1. gaseous CFCl3, name: trichlorofluoromethane: binary-encounter-Bethe (BEB) theory on Hartree-Fock orbitals with an ωB97M-V threshold (remark: not checked against measurements) ⟨σ_ion v⟩ for Maxwellian electrons at kT_e = 2 eV 1.1e-16 m³/s, ⟨σ_ion v⟩ for Maxwellian electrons at kT_e = 3 eV 1.3e-15 m³/s, ⟨σ_ion v⟩ for Maxwellian electrons at kT_e = 5 eV 1.1e-14 m³/s, ⟨σ_ion v⟩ for Maxwellian electrons at kT_e = 10 eV 6.5e-14 m³/s
2. gaseous CrBr4, name: chromium tetrabromide: binary-encounter-Bethe (BEB) theory on Hartree-Fock orbitals with an ωB97M-V threshold (remark: not checked against measurements; its ionization threshold is unsure; Hartree-Fock's electronic state may differ from DFT's) ⟨σ_ion v⟩ for Maxwellian electrons at kT_e = 2 eV 4.3e-16 m³/s, ⟨σ_ion v⟩ for Maxwellian electrons at kT_e = 3 eV 3.9e-15 m³/s, ⟨σ_ion v⟩ for Maxwellian electrons at kT_e = 5 eV 2.6e-14 m³/s, ⟨σ_ion v⟩ for Maxwellian electrons at kT_e = 10 eV 1.3e-13 m³/s
3. gaseous CoMe, name: methylcobalt: binary-encounter-Bethe (BEB) theory on Hartree-Fock orbitals with an ωB97M-V threshold (remark: not checked against measurements; Hartree-Fock's electronic state may differ from DFT's) ⟨σ_ion v⟩ for Maxwellian electrons at kT_e = 2 eV 5.4e-16 m³/s, ⟨σ_ion v⟩ for Maxwellian electrons at kT_e = 3 eV 2.9e-15 m³/s, ⟨σ_ion v⟩ for Maxwellian electrons at kT_e = 5 eV 1.3e-14 m³/s, ⟨σ_ion v⟩ for Maxwellian electrons at kT_e = 10 eV 5.4e-14 m³/s
4. gaseous GeFBr3, name: tribromofluorogermane: binary-encounter-Bethe (BEB) theory on Hartree-Fock orbitals with an ωB97M-V threshold (remark: not checked against measurements) ⟨σ_ion v⟩ for Maxwellian electrons at kT_e = 2 eV 2.4e-16 m³/s, ⟨σ_ion v⟩ for Maxwellian electrons at kT_e = 3 eV 2.5e-15 m³/s, ⟨σ_ion v⟩ for Maxwellian electrons at kT_e = 5 eV 1.8e-14 m³/s, ⟨σ_ion v⟩ for Maxwellian electrons at kT_e = 10 eV 9.9e-14 m³/s
5. gaseous CH2=CHCN, name: acrylonitrile: binary-encounter-Bethe (BEB) theory on Hartree-Fock orbitals with an ωB97M-V threshold (remark: not checked against measurements) ⟨σ_ion v⟩ for Maxwellian electrons at kT_e = 2 eV 9.6e-17 m³/s, ⟨σ_ion v⟩ for Maxwellian electrons at kT_e = 3 eV 9.5e-16 m³/s, ⟨σ_ion v⟩ for Maxwellian electrons at kT_e = 5 eV 7.3e-15 m³/s, ⟨σ_ion v⟩ for Maxwellian electrons at kT_e = 10 eV 4.4e-14 m³/s
6. gaseous SnCl2(OH)2, name: dichlorodihydroxotin: binary-encounter-Bethe (BEB) theory on Hartree-Fock orbitals with an ωB97M-V threshold (remark: not checked against measurements) ⟨σ_ion v⟩ for Maxwellian electrons at kT_e = 2 eV 1.1e-16 m³/s, ⟨σ_ion v⟩ for Maxwellian electrons at kT_e = 3 eV 1.3e-15 m³/s, ⟨σ_ion v⟩ for Maxwellian electrons at kT_e = 5 eV 1.2e-14 m³/s, ⟨σ_ion v⟩ for Maxwellian electrons at kT_e = 10 eV 7.2e-14 m³/s
7. gaseous MoMe5, name: pentamethylmolybdenum: binary-encounter-Bethe (BEB) theory on Hartree-Fock orbitals with an ωB97M-V threshold (remark: not checked against measurements; Hartree-Fock's electronic state may differ from DFT's) ⟨σ_ion v⟩ for Maxwellian electrons at kT_e = 2 eV 6.5e-16 m³/s, ⟨σ_ion v⟩ for Maxwellian electrons at kT_e = 3 eV 4.6e-15 m³/s, ⟨σ_ion v⟩ for Maxwellian electrons at kT_e = 5 eV 2.9e-14 m³/s, ⟨σ_ion v⟩ for Maxwellian electrons at kT_e = 10 eV 1.5e-13 m³/s
8. gaseous Ge(hmds), name: (bis(trimethylsilyl)amido)germanium: binary-encounter-Bethe (BEB) theory on Hartree-Fock orbitals with an ωB97M-V threshold (remark: not checked against measurements) ⟨σ_ion v⟩ for Maxwellian electrons at kT_e = 2 eV 1.8e-15 m³/s, ⟨σ_ion v⟩ for Maxwellian electrons at kT_e = 3 eV 9.1e-15 m³/s, ⟨σ_ion v⟩ for Maxwellian electrons at kT_e = 5 eV 4.6e-14 m³/s, ⟨σ_ion v⟩ for Maxwellian electrons at kT_e = 10 eV 2.2e-13 m³/s
9. gaseous S2F10, name: disulfur decafluoride: binary-encounter-Bethe (BEB) theory on Hartree-Fock orbitals with an ωB97M-V threshold (remark: not checked against measurements; its ionization threshold is unsure) ⟨σ_ion v⟩ for Maxwellian electrons at kT_e = 2 eV 1.3e-17 m³/s, ⟨σ_ion v⟩ for Maxwellian electrons at kT_e = 3 eV 2.4e-16 m³/s, ⟨σ_ion v⟩ for Maxwellian electrons at kT_e = 5 eV 3.6e-15 m³/s, ⟨σ_ion v⟩ for Maxwellian electrons at kT_e = 10 eV 3.8e-14 m³/s
10. gaseous Hf(NMe2)3, name: tris(dimethylamido)hafnium: binary-encounter-Bethe (BEB) theory on Hartree-Fock orbitals with an ωB97M-V threshold (remark: not checked against measurements; Hartree-Fock's electronic state may differ from DFT's) ⟨σ_ion v⟩ for Maxwellian electrons at kT_e = 2 eV 2.6e-15 m³/s, ⟨σ_ion v⟩ for Maxwellian electrons at kT_e = 3 eV 1.1e-14 m³/s, ⟨σ_ion v⟩ for Maxwellian electrons at kT_e = 5 eV 4.9e-14 m³/s, ⟨σ_ion v⟩ for Maxwellian electrons at kT_e = 10 eV 2.1e-13 m³/s
11. gaseous MnI2, name: manganese diiodide: binary-encounter-Bethe (BEB) theory on Hartree-Fock orbitals with an ωB97M-V threshold (remark: not checked against measurements; its ionization threshold is unsure; Hartree-Fock's electronic state may differ from DFT's) ⟨σ_ion v⟩ for Maxwellian electrons at kT_e = 2 eV 7.4e-16 m³/s, ⟨σ_ion v⟩ for Maxwellian electrons at kT_e = 3 eV 5.4e-15 m³/s, ⟨σ_ion v⟩ for Maxwellian electrons at kT_e = 5 eV 3e-14 m³/s, ⟨σ_ion v⟩ for Maxwellian electrons at kT_e = 10 eV 1.3e-13 m³/s
12. gaseous HfFCl2, name: dichlorofluorohafnium: binary-encounter-Bethe (BEB) theory on Hartree-Fock orbitals with an ωB97M-V threshold (remark: not checked against measurements; Hartree-Fock's electronic state may differ from DFT's) ⟨σ_ion v⟩ for Maxwellian electrons at kT_e = 2 eV 3.2e-16 m³/s, ⟨σ_ion v⟩ for Maxwellian electrons at kT_e = 3 eV 2.3e-15 m³/s, ⟨σ_ion v⟩ for Maxwellian electrons at kT_e = 5 eV 1.4e-14 m³/s, ⟨σ_ion v⟩ for Maxwellian electrons at kT_e = 10 eV 7.4e-14 m³/s
13. gaseous ICl3, name: iodine trichloride: binary-encounter-Bethe (BEB) theory on Hartree-Fock orbitals with an ωB97M-V threshold (remark: not checked against measurements) ⟨σ_ion v⟩ for Maxwellian electrons at kT_e = 2 eV 2.7e-16 m³/s, ⟨σ_ion v⟩ for Maxwellian electrons at kT_e = 3 eV 2.5e-15 m³/s, ⟨σ_ion v⟩ for Maxwellian electrons at kT_e = 5 eV 1.8e-14 m³/s, ⟨σ_ion v⟩ for Maxwellian electrons at kT_e = 10 eV 9.7e-14 m³/s
14. gaseous BF2Br, name: bromodifluoroborane: binary-encounter-Bethe (BEB) theory on Hartree-Fock orbitals with an ωB97M-V threshold (remark: not checked against measurements) ⟨σ_ion v⟩ for Maxwellian electrons at kT_e = 2 eV 8.5e-17 m³/s, ⟨σ_ion v⟩ for Maxwellian electrons at kT_e = 3 eV 8.7e-16 m³/s, ⟨σ_ion v⟩ for Maxwellian electrons at kT_e = 5 eV 6.6e-15 m³/s, ⟨σ_ion v⟩ for Maxwellian electrons at kT_e = 10 eV 3.9e-14 m³/s
15. gaseous CF3CH2CH3, name: 1,1,1-trifluoropropane: binary-encounter-Bethe (BEB) theory on Hartree-Fock orbitals with an ωB97M-V threshold (remark: not checked against measurements) ⟨σ_ion v⟩ for Maxwellian electrons at kT_e = 2 eV 4.4e-17 m³/s, ⟨σ_ion v⟩ for Maxwellian electrons at kT_e = 3 eV 5.9e-16 m³/s, ⟨σ_ion v⟩ for Maxwellian electrons at kT_e = 5 eV 5.8e-15 m³/s, ⟨σ_ion v⟩ for Maxwellian electrons at kT_e = 10 eV 4.2e-14 m³/s
16. gaseous SeBr2, name: selenium dibromide: binary-encounter-Bethe (BEB) theory on Hartree-Fock orbitals with an ωB97M-V threshold (remark: not checked against measurements) ⟨σ_ion v⟩ for Maxwellian electrons at kT_e = 2 eV 4.6e-16 m³/s, ⟨σ_ion v⟩ for Maxwellian electrons at kT_e = 3 eV 3.5e-15 m³/s, ⟨σ_ion v⟩ for Maxwellian electrons at kT_e = 5 eV 2.1e-14 m³/s, ⟨σ_ion v⟩ for Maxwellian electrons at kT_e = 10 eV 9.7e-14 m³/s